{"formula": "short-circuited Ir(111)/Hf₀.₅Zr₀.₅O₂(111)/Ir(111) capacitor with the film in the ferroelectric Pca2_1 phase", "case": "6 cation planes thick, ordered alloy, fcc Ir strained to fit the film, abrupt single-domain model, polarization counted from cubic fluorite, polarized from bottom to top, with one O vacancy just above cation plane 1 from the bottom (by its place in the cubic fluorite), on a site that is threefold in the bulk, one per 45 Å², neutral cell", "xc": "PBEsol with a finer k-mesh on r2SCAN+rVV10 geometries", "remark": "not checked against measurements; includes a local reversal of the film's polarization", "uncorrected energy cost of creating a vacancy, taking O₂ at 0 K as the reference state [eV]": 4.11}